Simulation summary

crystal, space group, case, functional, remark, valence band maximum below the vacuum level [eV], measured
ordered ZnS0.8Se0.2(11-20) slab, No. 160, film thickness 3.8 Å, DFT-PBEsol, -, 6.06, -
SiC3, R3m, "(11-20) surface, 4.2 Å film", PBE+rVV10L, -, 4.69, -
chalcopyrite MgSiN2, I-42d, "(110) surface, 4.9 Å film", PW91, -, 5.05, -
InSb(110) slab, -, film thickness 6.9 Å, rev-vdW-DF2, -, 4.75, "ionisation energy 4.77 eV (single crystal, (110) face, photoelectric threshold)"
Li2Na2TeSe(11-20) slab, No. 160, film thickness 9.4 Å, PBEsol+D3(BJ), -, 4.47, -
RbSbF6(11-20) slab, No. 148, film thickness 3.9 Å, DFT-PBEsol, -, 9.50, -
ReIrLi2O6(11-20) slab, No. 148, film thickness 5.1 Å, DFT (LDA), -, 5.27, -
alpha-SnO, P4/nmm, "sheet, 4 layers", PBE+D3, -, 4.19, "SnO (P4/nmm): ionisation energy 4.65 eV (film, p-type, measured in air, photoelectron spectroscopy in air)"
ordered HfS1.5Se0.5, No. 8, "2D form, N = 2 layers", DFT (LDA), doubtful, 6.20, -
ordered Ga0.5Al0.5N(11-20) slab, No. 160, film thickness 7.8 Å, DFT-PBEsol, -, 5.67, -
Si2CGe, Pmn21, "(100) surface, 8.6 Å film", DFT-PBE, -, 4.74, -
Sn2ZrS6, No. 12, "2D form, 1L", DFT (LDA), -, 6.79, -
Li2FCl, P3m1, "(11-20) surface, 14.2 Å film", DFT-r2SCAN, -, 7.68, -
Al2GaP3(11-20) slab, No. 156, film thickness 7.7 Å, HSE06@PBE, -, 6.11, -
tetragonal ZrO2(100) slab, -, film thickness 9.0 Å, DFT-PBEsol, -, 5.13, -
Sn2Ge2S3Te, No. 6, "2D form, 1L", DFT (LDA), doubtful, 4.84, -
CdYRbAs2(010) slab, No. 36, film thickness 15.0 Å, DFT-PBE, -, 3.43, -
Cs2SiF6(110) slab, No. 225, film thickness 6.3 Å, DFT-PBE, -, 7.49, -
Hg5S4Se, I-4m2, "(100) surface, 6.3 Å film", WC, -, 5.46, -
chalcopyrite MgSiAs2(110) slab, -, film thickness 8.4 Å, HSEsol, -, 5.67, -
SiO2, -, "(001)-oriented slab, approx. thickness 9 Å, Se instead of the outermost O", DFT-r2SCAN, -, 6.77, -
InSbTe3, -, sheet, DFT (LDA), doubtful, 5.01, -
Zr3S4Se2, -, "neutral vacant Se site in a sheet, 27-atom simulation cell", DFT-HSE06, doubtful, 5.13, -
ordered SnS1.5Se0.5, No. 12, "2D form, 1L", r2SCAN+D3(BJ), -, 6.51, -